Simulation summary

| Compound | Case | Theory | Remark | Result |
|---|---|---|---|---|
| decomposition of *CH3OH to *CH3 and *OH on CO-modified Mo(321) (CO coverage 9.0 nm⁻²) | slab area 1.11 × 10⁻¹⁴ cm² per cell | harmonic transition-state theory on rev-vdW-DF2 | this method missed its lab check on clean surfaces' barriers; the layer has a lower arrangement that the search missed; the search may have missed a lower arrangement of the layer; the barrier may be too low, as DFT didn't follow the whole path | log₁₀ of the forward rate constant kf (s⁻¹) at 200 °C -1.3; log₁₀ of the forward rate constant kf (s⁻¹) at 300 °C 1.4; log₁₀ of the forward rate constant kf (s⁻¹) at 400 °C 3.3; log10 γ (reaction probability per gas-phase collision with the surface, no blocking by the layer, 300 °C) -5.7 |
| reaction Rh(acac)(cod)* → Rh(CH3C(O)CHC(CH2)O)(cod)* + H* on Rh(211) precovered with 5.6 Al per nm² | 1.78 nm² cell, acac: acetylacetonate, cod: 1,5-cyclooctadiene | harmonic transition-state theory on r²SCAN+rVV10//rev-vdW-DF2 | the same calculation in rev-vdW-DF2 missed its lab check on clean surfaces' barriers; it may split as it lands; the slab's lower magnetic state isn't used; may be too fast, as any rise to the separated fragments isn't counted | log₁₀ of the forward rate constant kf (s⁻¹) at 200 °C 8.4; log₁₀ of the forward rate constant kf (s⁻¹) at 300 °C 9.2; log₁₀ of the forward rate constant kf (s⁻¹) at 400 °C 9.8 |
| BOC(CF3)(CHC(CF3)(O))* dissociation to B* + hfac* on the (100) facet of iridium | hfac: hexafluoroacetylacetonate | harmonic transition-state theory on r²SCAN+rVV10//rev-vdW-DF2 | the same calculation in rev-vdW-DF2 missed its lab check on barriers | log₁₀ of the forward rate constant kf (s⁻¹) at 200 °C 1.3; log₁₀ of the forward rate constant kf (s⁻¹) at 300 °C 3.3; log₁₀ of the forward rate constant kf (s⁻¹) at 400 °C 4.7; 300 °C reverse rate constant per site at unit coverages, log10(k/s⁻¹) 2.2 |
| reaction AlH3(N(CH3)3)* → AlH2(N(CH3)3)* + H* on Ru(0001) precovered with 2.5 acac per nm² | 1.59 nm² cell, acac: acetylacetonate | harmonic transition-state theory on r²SCAN+rVV10//rev-vdW-DF2 | the same calculation in rev-vdW-DF2 missed its lab check on clean surfaces' barriers; may be too fast, as any rise to the separated fragments isn't counted | log₁₀ of the forward rate constant kf (s⁻¹) at 200 °C 10.8; log₁₀ of the forward rate constant kf (s⁻¹) at 300 °C 11.3; log₁₀ of the forward rate constant kf (s⁻¹) at 400 °C 11.7; log10 γ (reaction probability per gas-phase collision with the surface, no blocking by the layer, 300 °C) 0.0 |